With PBEsol on r2SCAN+rVV10 geometries, we obtain for a wurtzite Al0.67Sc0.33N (0001) film on a Pt(111) bottom contact and under a W(110) top contact, electrodes shorted (8 cation planes thick, ordered alloy with zigzag chains of the rarer cation, fcc Pt and bcc W strained to fit the film, abrupt single-domain model, polarized toward the top interface) (remark: not checked against measurements; an electrode reconstructed) an out-of-plane electric field in the film (negative when opposite to the polarization) of -1.9 MV/cm. With r2SCAN+rVV10, we obtain for a w-Al0.75Y0.25N(0001) capacitor (Ni(111) electrodes, shorted, V = 0) (single-domain film of 8 cation layers, minority cations ordered in zigzag chains, sharp interfaces, fcc Ni electrodes strained to the film lattice) (remark: not checked against measurements) an out-of-plane electric field in the film (negative when opposite to the polarization) of 2.3 MV/cm. With r2SCAN+rVV10, we obtain for a polar Pca2_1 ZrO2(001) slab between the Ta faces of two TaC(111) electrodes shorted together (8 cation layers, rock-salt TaC strained to match the film, abrupt interfaces, single domain, polarization referenced to cubic fluorite) (remark: not checked against measurements) an out-of-plane electric field in the film (negative when opposite to the polarization) of 4.4 MV/cm. Calculations on a shorted MIM capacitor with Pt(110) electrodes and a tetragonal (P42/nmc) ZrO2(100) dielectric (d = 8 cation planes, strain-clamped to the polar phase, pseudocubic (pc) setting, in-plane 4-fold axis along the polar phase's long axis, fcc Pt coherently strained to it, sharp single-domain model) with TASK on r2SCAN+rVV10 geometries (remark: not checked against measurements; the electrode is strained by up to 5.3%; an electrode reconstructed) yield a strength of the electric field in the film perpendicular to its plane of 0.4 MV/cm. Calculations on an MFM capacitor of tetragonal (P4mm) KNbO3 (001) with its TiN(001) top and bottom electrodes shorted (16 cation planes thick, ending in NbO2 below and KO above, rock-salt TiN strained to fit the film, started as one domain, polarized away from the top interface) with TASK on r2SCAN+rVV10 geometries (remark: not checked against measurements; the electrode is strained by up to 6.0%; sensitive to the k-mesh; carriers spilled into the film in r2SCAN+rVV10, so barriers and fields reflect a pinned band edge, not the interface) yield an out-of-plane electric field in the film (negative when opposite to the polarization) of 0.3 MV/cm. Calculations on a shorted capacitor of polar (Pca21) Hf0.5Zr0.5O2 (001) between Ti-ended TiN(111) electrodes (8 cation planes thick, ordered alloy, rock-salt TiN strained to fit the film, abrupt single-domain model, polarization counted from cubic fluorite, with 1/2 O removed and 1/2 N added for each outermost cation at its top interface, polarized away from the top interface) with LDA on r2SCAN+rVV10 geometries (remark: not checked against measurements; the film became distorted at an interface) yield an out-of-plane electric field in the film (negative when opposite to the polarization) of -3.6 MV/cm. With LDA on r2SCAN+rVV10 geometries, we obtain for a shorted capacitor of wurtzite Al0.67Sc0.33N (0001) on Ti-ended TiN(111) and under W(110) (8 cation planes thick, ordered alloy with zigzag chains of the rarer cation, rock-salt TiN and bcc W strained to fit the film, abrupt single-domain model, polarized away from the top interface) (remark: not checked against measurements; the bottom electrode is strained by up to 5.6%) an out-of-plane electric field in the film (negative when opposite to the polarization) of 3.9 MV/cm. Calculations on a w-Al0.67Sc0.33N(0001) capacitor (Mo(110) electrodes, shorted, V = 0) (8 cation planes thick, ordered alloy with zigzag chains of the rarer cation, bcc Mo strained to fit the film, abrupt single-domain model, with 1/3 N removed and 1/3 O added for each outermost cation at its top interface, polarized toward the top interface) with r2SCAN+rVV10 (remark: not checked against measurements) yield an out-of-plane electric field in the film (negative when opposite to the polarization) of -0.9 MV/cm. Calculations on a shorted capacitor of tetragonal (P4mm) PbTiO3 (001) between Co-ended CoAl(001) electrodes (16 cation planes thick, ending in TiO2 below and PbO above, CsCl-type CoAl strained to fit the film, abrupt single-domain model, polarized toward the top interface) with r2SCAN+rVV10 (remark: not checked against measurements; carriers spilled into the film in r2SCAN+rVV10, so barriers and fields reflect a pinned band edge, not the interface) yield an out-of-plane electric field in the film (negative when opposite to the polarization) of -3.5 MV/cm. With RPBE on r2SCAN+rVV10 geometries, we obtain for a polar Pca2_1 Hf0.5Zr0.5O2(001) slab between the Ta faces of two TaN(111) electrodes shorted together (ordered-alloy film of 8 cation layers, rocksalt TaN strained to the film lattice, monodomain with sharp interfaces, P relative to cubic fluorite, 1/2 O added per outermost cation at the top interface, P directed away from the top electrode) (remark: not checked against measurements; an electrode reconstructed) an out-of-plane electric field in the film (negative when opposite to the polarization) of 5.8 MV/cm. With RPBE on r2SCAN+rVV10 geometries, we obtain for a polar Pca2_1 ZrO2(001) slab between the Mo faces of two MoN(0001) electrodes shorted together (8 cation layers thick, NiAs-type MoN strained to match the film, abrupt interfaces, single domain, polarization referenced to cubic fluorite) (remark: not checked against measurements; the electrode is strained by up to 7.6%) an out-of-plane electric field in the film (negative when opposite to the polarization) of 5.0 MV/cm. Calculations on a shorted capacitor of polar (Pca21) ZrO2 (001) between Mo(110) electrodes (8 cation planes thick, bcc Mo strained to fit the film, abrupt single-domain model, polarization counted from cubic fluorite, with 1/2 O added for each outermost cation at its top interface, polarized toward the top interface) with PBEsol on r2SCAN+rVV10 geometries (remark: not checked against measurements) yield an out-of-plane electric field in the film (negative when opposite to the polarization) of -0.1 MV/cm.